Formula & Symmetry & System & Functional & Remark & net magnetization [Bohr magnetons per atom] & experiment \\
\hline
Fe$_2$O$_6$PbSn & P4/mmm & - & GGA-PBE & - & 0.7 & - \\
Ba2FeNbO6 & P4/mmm & +2.4% uniaxial strain along [001] & AM05+U & not the ground state & 0.5 & - \\
Ti3VO8 & P-4m2 & - & GGA-PBE & - & 0.1 & - \\
As$_2$MnO$_6$ & P-31m & - & HSE & - & 0.6 & - \\
MnSe$_2$TaTe$_2$ & P-6m2 & - & r²SCAN & not the ground state & 0.6 & - \\
InLi$_2$V & P6$_3$/mmc & under 2 GPa & LDA & - & 0.6 & - \\
NiO$_4$TiZn & Imma & - & GGA-PBEsol & - & 0.3 & - \\
fcc Co & - & - & GGA-PBEsol & - & 1.6 & saturation moment per atom = 1.751 μB (β) \\
Bi$_2$Gd$_3$MnPb$_3$ & P6$_3$/mcm & - & PBE+U & - & 2.0 & - \\
Cr$_3$O$_8$P$_2$ & P2$_1$/c & - & PBE+U & - & 0.3 & - \\
InNi$_2$ & P6$_3$/mmc & using the Cu$_2$In cell parameters & GGA-PBE & - & 0.0 & - \\
BiFeO$_6$Pb$_2$ & Fm-3m & - & GGA-PBEsol & not the ground state; doubtful: the k-mesh, or the interpolation on it, may be too coarse & 0.3 & - \\
Ga$_2$IrMn & P4/mmm & under uniaxial strain of +1% in the [100] direction & GGA-PBEsol & - & 0.6 & - \\
Cl$_6$MnNb & P-31m & using the MnNbBr$_6$ cell parameters & LDA & - & 0.5 & - \\
NiO$_4$W & Cmmm & ferromagnetic (110) sheets with alternating magnetization & optB88-vdW & - & 0.0 & - \\
AgCrSeTe & R3m & under 2 GPa & LDA & - & 0.8 & - \\
Cu$_2$F$_3$ & R-3c & - & HSEsol & - & 0.2 & - \\
BaO$_6$RuSrTi & I-4m2 & - & r²SCAN & - & 0.2 & - \\
Bi$_2$CoGeO$_6$ & R3 & (0001) biaxial strain, ε = -2.25% & LDA & - & 0.3 & - \\
low-temperature 4H-MnO$_3$Sr & - & (001) biaxial strain, ε = +3% & GGA-PBE & not the ground state & 0.6 & - \\
bcc Fe & - & - & RPBE & - & 2.3 & saturation moment per atom = 2.219 μB (0 K) \\
CoNi3 & I4/mmm & +3% uniaxial strain along [001] & GGA-PBEsol & - & 0.9 & unstrained Co0.25Ni0.75 (alloy, Fm-3m): saturation moment per atom = 0.89 μB \\
Cl$_2$Mn & C2/m & - & rSCAN & - & 0.0 & - \\
CoCu & P63/mmc & - & GGA-PBEsol & - & 0.8 & - \\